Computed values

Task: estimate the r²SCAN result for In3AlN3As (P3m1) (on the lattice of In3AlN3P).
Answer: mean nearest-neighbour distance 2.114 Å and mean distance d$_{avg}$ of the 4 nearest atoms from the As site 2.529 Å

Task: estimate the r²SCAN result for hexagonal Sc$_{5}$Ge$_{3}$ (P6$_{3}$/mcm) (uniaxial [1$\bar{1}$00] strain of +2.4%, laterally clamped).
Answer: mean nearest-neighbour distance 2.771 Å, minimum first-shell distance around Ge 2.732 Å and longest Ge bond length in the first coordination shell 3.435 Å

Task: estimate the r²SCAN result for monoclinic SnTiZrPb$_{3}$O$_{9}$ (Cm) (-1.5% equibiaxial strain in (010), other strain components zero).
Answer: mean nearest-neighbour distance 2.067 Å, minimum first-shell distance around Sn 2.001 Å and longest Sn bond length in the first coordination shell 2.087 Å

Q: What does GGA-PBEsol give for tetragonal Ru$_{2}$CeAs$_{2}$ (I4/mmm) (+2% equibiaxial strain in (001), other strain components zero)?
A: The mean nearest-neighbour distance is 2.609 Å, the minimum first-shell distance around Ru is 2.445 Å and the longest Ru bond length in the first coordination shell is 2.445 Å.

Task: estimate the r²SCAN result for PbCu2SiTe4 (I222) (on the lattice of BaCu2SiTe4).
Answer: mean nearest-neighbour distance 2.625 Å and mean distance d$_{avg}$ of the 8 nearest atoms from the Pb site 3.616 Å

Q: What does HSE06 give for In4AsPSb2 (I-4) (+2.25% shear strain between [001] and [110])?
A: The mean nearest-neighbour distance is 2.645 Å, the minimum first-shell distance around P is 2.571 Å and the longest P bond length in the first coordination shell is 2.591 Å.

Task: estimate the GGA-PBEsol result for TiPd (P4/nmm) (on the lattice of TiAg).
Answer: mean nearest-neighbour distance 2.750 Å and mean distance d$_{avg}$ of the 12 nearest atoms from the Pd site 2.881 Å

Task: estimate the r²SCAN result for Lu4ZrAg5 (P4/mmm) (+1.8% shear strain between [001] and [110]).
Answer: mean nearest-neighbour distance 3.010 Å, minimum first-shell distance around Zr 2.972 Å and longest Zr bond length in the first coordination shell 3.032 Å

Task: estimate the HSE06 result for monoclinic SnZnAg$_{2}$S$_{3}$Te (Cm) (+4.5% shear deformation between [100] and [010]).
Answer: mean nearest-neighbour distance 2.462 Å, minimum first-shell distance around Ag 2.544 Å and longest Ag bond length in the first coordination shell 2.793 Å

Task: estimate the r2SCAN+rVV10 result for monoclinic MoPtS$_{4}$ (C2/m) (constrained to the PtMoSe$_{4}$ lattice).
Answer: mean nearest-neighbour distance 2.441 Å and mean distance d$_{avg}$ of the 3 nearest atoms from the S site 2.447 Å

Task: estimate the HSE06 result for rhombohedral Hg$_{3}$MgS$_{4}$ (R3m) (constrained to the MgCd$_{3}$S$_{4}$ lattice).
Answer: mean nearest-neighbour distance 2.510 Å and mean distance d$_{avg}$ of the 4 nearest atoms from the Hg site 2.546 Å

Task: estimate the r²SCAN result for orthorhombic Al$_{2}$Sc$_{2}$B$_{3}$N$_{7}$ (Imm2) (constrained to the Ga$_{2}$Al$_{2}$B$_{3}$N$_{7}$ lattice).
Answer: mean nearest-neighbour distance 1.732 Å and mean distance d$_{avg}$ of the 4 nearest atoms from the Sc site 1.985 Å

Task: estimate the GGA-PBEsol result for trigonal BiZnBaH (P3m1) (constrained to the SrZnBiH lattice).
Answer: mean nearest-neighbour distance 2.170 Å and mean distance d$_{avg}$ of the 3 nearest atoms from the Ba site 2.614 Å

Q: What does GGA-PBEsol give for cubic Au$_{2}$MnLi (Fm$\bar{3}$m) (UUDD spin arrangement)?
A: The mean nearest-neighbour distance is 2.692 Å.

Task: estimate the r2SCAN+rVV10 result for trigonal Zr$_{2}$NbTaSe$_{6}$Te$_{2}$ (P3m1) (constrained to the TaNbPt$_{2}$Se$_{6}$Te$_{2}$ lattice).
Answer: mean nearest-neighbour distance 2.663 Å and mean distance d$_{avg}$ of the 6 nearest atoms from the Zr site 2.659 Å

Task: estimate the r2SCAN+rVV10 result for trigonal W$_{2}$Se$_{3}$Te (P3m1) (constrained to the Ti$_{2}$Se$_{3}$Te lattice).
Answer: mean nearest-neighbour distance 2.613 Å and mean distance d$_{avg}$ of the 6 nearest atoms from the W site 2.626 Å

Q: What does r²SCAN give for tetragonal Ga$_{3}$ZnNi$_{4}$La$_{2}$ (P$\bar{4}$m2) (uniaxial [110] strain of +2.4%, laterally clamped)?
A: The mean nearest-neighbour distance is 2.590 Å, the minimum first-shell distance around Zn is 2.474 Å and the longest Zn bond length in the first coordination shell is 2.474 Å.

Task: estimate the r²SCAN result for hexagonal SnCa$_{6}$Sr$_{6}$Si$_{5}$ (P$\bar{6}$) (+1.5% equibiaxial strain in (0001), other strain components zero).
Answer: mean nearest-neighbour distance 3.233 Å, minimum first-shell distance around Sn 3.231 Å and longest Sn bond length in the first coordination shell 3.524 Å

Task: estimate the HSE06 result for orthorhombic TlK$_{2}$PO$_{4}$ (Imm2) (+1.5% equibiaxial strain in (001), other strain components zero).
Answer: mean nearest-neighbour distance 1.933 Å, minimum first-shell distance around O 1.536 Å and longest O bond length in the first coordination shell 1.555 Å

Q: What does r2SCAN+D3(BJ) give for monoclinic WMoNb$_{2}$Se$_{8}$ (Pm) (+2% equibiaxial strain in (001), other strain components zero) (remark: doubtful: the cell's symmetry or starting geometry may have kept it from a lower structure)?
A: The mean nearest-neighbour distance is 2.575 Å.

Task: estimate the r²SCAN result for orthorhombic ZnCr$_{3}$ (Cmmm) (constrained to the Cr$_{3}$Cu lattice).
Answer: mean nearest-neighbour distance 2.419 Å and mean distance d$_{avg}$ of the 14 nearest atoms from the Zn site 2.653 Å

Q: What does r²SCAN give for tetragonal IrRb$_{2}$Br$_{5}$ (P4/mmm) (constrained to the Cs$_{2}$IrBr$_{5}$ lattice)?
A: The mean nearest-neighbour distance is 2.828 Å and the mean distance d$_{avg}$ of the 10 nearest atoms from the Rb site is 3.766 Å.

Q: What does HSE06 give for monoclinic BiSr$_{2}$AsO$_{2}$Te$_{3}$ (Cm) (constrained to the Sr$_{2}$BiSbO$_{2}$Te$_{3}$ lattice)?
A: The mean nearest-neighbour distance is 2.425 Å and the mean first-shell distance at the As site is 1.760 Å.

Q: What does r²SCAN give for monoclinic Sn$_{4}$CuAuPd$_{4}$ (Pm) (uniaxial [010] strain of +3.6%, laterally clamped)?
A: The mean nearest-neighbour distance is 2.676 Å, the minimum first-shell distance around Pd is 2.597 Å and the longest Pd bond length in the first coordination shell is 3.114 Å.